Simulation summary

Within one-shot HSE06 on r2SCAN+rVV10 orbitals and geometries, an isolated slab with 6 metal-atom layers built from bulk antipolar Pbca ZrO$_{2}$ in the (001) orientation (hkl with respect to a = 10.1 Å, b = 5.3 Å, c = 5.1 Å, bare surfaces, 1 Ti on Zr sites per 53 Å² supercell, dopants at the film centre) (remark: not checked against measurements) is found to have an energy to dissolve rutile TiO$_{2}$ in the host and precipitate monoclinic ZrO$_{2}$ of 0.595 eV per Ti.
Within LDA on r2SCAN+rVV10 geometries, an isolated slab with 6 metal-atom layers built from bulk antipolar Pbca Hf$_{0.5}$Zr$_{0.5}$O$_{2}$ in the (001) orientation (indexed on a 10.0 × 5.2 × 5.1 Å cell, Hf and Zr in alternate planes, bare, doped with 1 Ti for Hf per 53 Å² cell, dopants in the middle layers) (remark: not checked against measurements) is found to have an energy to dissolve rutile TiO$_{2}$ in the host and precipitate monoclinic HfO$_{2}$ of 0.455 eV per Ti and a magnitude of the doping-induced change in the vacuum-level step of 0.02 eV.